Calculated properties

RbCsGeSe2S [C2/m] by r²SCAN+rVV10 → absolute value of the nuclear quadrupole coupling constant of rubidium 8.94 MHz, max. NQR freq. (Rb) 4.47 MHz, principal EFG component Vzz at the Ge site -8.03 ×10²¹ V/m², (Vxx − Vyy)/Vzz at the Ge site 0.83, absolute value of the nuclear quadrupole coupling constant of germanium 38.1 MHz, max. NQR freq. (Ge) 5.98 MHz
AgDyFr2F6 [Fm-3m] by r2SCAN (remark: 4f levels left out) → energy above the ground-state hull 0.0 meV/atom, density 6.88 g/cm³, formation energy with SOC -3.194 eV per atom
Cu2Pt4La3 [C2/m] by r2SCAN → lanthanum 5d density of states at the Fermi energy per eV per lanthanum atom 0.53, lanthanum 4f density of states at the Fermi energy per eV per lanthanum atom 0.051, platinum 5d density of states at the Fermi energy per eV per platinum atom 0.22, copper 3d density of states at the Fermi energy per eV per copper atom 0.12
NaNb2O8As [P21/c] by r2SCAN → band gap Eg neglecting spin-orbit coupling (r2SCAN) 3.38 eV
BaCrB2O6 [P-1] by HSE06 → maximum absolute local magnetic moment on Cr (atomic-sphere integration) 1.72 μ_B
CoTiSc [P4/nmm] by r2SCAN → number of electrons in occupied 3d states per Sc atom 1.8, Sc 3d-band center vs. EF (occupied states) -1.38 eV, number of electrons in occupied 3d states per Ti atom 3.0, Ti 3d-band center vs. EF (occupied states) -1.70 eV, number of electrons in occupied 3d states per Co atom 8.0, Co 3d-band center vs. EF (occupied states) -1.77 eV
TlNa3K2I6 [C2/m] by r²SCAN+rVV10 → enthalpy of formation -1.41 eV per atom
Mo3WSe2S6 [P-6m2] by r²SCAN+rVV10 → number of electrons in occupied 3p states per S atom 4.3, occupied S 3p band center relative to the valence band maximum -4.05 eV
LaYZn2Ga2 [P-3m1] by r2SCAN → Drude plasma frequency 3.41 eV, rms Fermi velocity ⟨v_F²⟩^(1/2) 4.57 ×10⁵ m/s, λ × ρ0 22.1 ×10⁻¹⁶ Ω m², lowest plasma frequency ωp 2.27 eV, largest intraband plasma frequency 3.86 eV, ρλ along the most favorable axis 18.8 ×10⁻¹⁶ Ω m²
MoScBa2O6 [I4/mmm] by r²SCAN+U → conduction-band effective mass 0.84 m0
CoFe7 [Immm] by r2SCAN → avg. Bader vol. (Fe) 11.5 Å3, avg. Bader vol. (Co) 12.0 Å3
MgHfMoO6 [P42nm] by r2SCAN → electron DOS effective mass 6.0 m0, effective density of states in the conduction band at 300 K 3.7e+20 per cm³, gap to the next-higher conduction band 0.04 eV, hole effective mass 2.1 m0, m*_DOS,h 2.2 m0, hole effective density of states (Nv) at 300 K 7.9e+19 per cm³
KV3O12Se2 [P63] by r2SCAN → nearest-neighbour bond length d(V–O) 1.65 Å, nearest-neighbour bond length d(Se–O) 1.71 Å, nearest-neighbour bond length d(K–O) 2.82 Å
Cu3Ag5HP4O16 [C2/c] by r²SCAN+U → nearest-neighbour bond length d(H–O) 1.19 Å, nearest-neighbour bond length d(P–O) 1.51 Å, nearest-neighbour bond length d(Cu–O) 1.93 Å, nearest-neighbour bond length d(Ag–O) 2.31 Å
GaCaAs [Cmcm] by r2SCAN → volume-normalised absorption cross-section of a small spherical particle in water over 400–700 nm 5.8 μm²/μm³, volume-normalised absorption cross-section of a small spherical particle in water over 700–1350 nm 1.5 μm²/μm³
Au4Pd3Ni [I4/mmm] by r2SCAN → average volume per atom 15.8 Å3/atom